Computed values

Within r²SCAN, Cs4AgCl3 (Pm-3m) is found to have a volume per atom of 45.5 Å^3/atom.

Within r²SCAN, In2Sc2N (R-3m, No. 166) is found to have a heat of formation of -1.05 eV atom⁻¹.

ordered IrSb2.25As0.75(12-32) surface (R3, No. 146) was studied in r²SCAN (remark: may be polar), where its surface formation energy equals 1.15 J/m2.

Rb4Pd2PoSe2S (Pmm2) was studied in HSE06 with spin-orbit coupling, where its CBM spin splitting (HSE06) equals 306 meV, its HSE06 band gap including spin-orbit coupling equals 0.75 eV, its VB-edge spin splitting Δ_v from HSE06 equals 429 meV, its difference between the minimum direct gap and the fundamental gap (HSE06+SOC) equals 0.76 eV and its ΔE_valley (VBM, HSE06) equals 429 meV.

ordered Ge0.125Si0.875 (P-43m, No. 215) was studied in HSE06, where its theoretical direct band gap equals 0.96 eV.

Within TASK, Ti2SnO6 (P-31m) is found to have a theoretical TASK band gap indirectness (E_dir − E_g) of 0.44 eV.

Within r²SCAN+rVV10, Ag2Hg2CdTe4 (I-42m) is found to have a G of 9 GPa and a Young's modulus (Y) of 24 GPa.

TlCu3In6SiTe13 (P1) (temperature: 300) was studied in r²SCAN, where its κ_ph ∥ c (300 K, BTE, r2SCAN) equals 0.25 W m⁻¹ K⁻¹.

Within r²SCAN+rVV10, BiHgSrNa (F-43m, No. 216) is found to have an incompressibility of 31 GPa.

MgBa3Te2S3 (P63/m, No. 176) (temperature: 600, bands: hse06, carriers: electrons, doping: 19) was studied in phonons at Γ and the response to a field (r²SCAN+rVV10), where its total (electronic + ionic) dielectric constant passed to AMSET equals 13.7 and its effective PO phonon energy ħω_PO equals 24 meV.

Within r²SCAN, from the optical spectrum, Cu3Au-type Ir3Zr is found to have a free-carrier plasma energy of 6.25 eV.

Within r²SCAN, TmGeO(10-10) surface (P-3m1, No. 164) is found to have a surface formation energy of 1.15 J/m2.

Within HSEsol, orthorhombic InS (Pnnm, No. 58) is found to have a net magnetization of 0.00 μB/atom.

Within HSE06, Sc2CS (P63/mmc, No. 194) is found to have a volume per atom of 15.2 Å^3/atom.

Within HSE06, G-La2Si2O7 is found to have a theoretical band-gap energy of 6.94 eV.

Within r²SCAN, CoFeGe4 (Cmmm, No. 65) is found to have a highest magnetic moment on any atom of 0.82 μ_B, a spontaneous magnetization of 0.12 T, an absolute spin polarisation at the Fermi level of 98 % and an E(lowest non-FM order) − E(FM) of 11 meV per magnetic atom.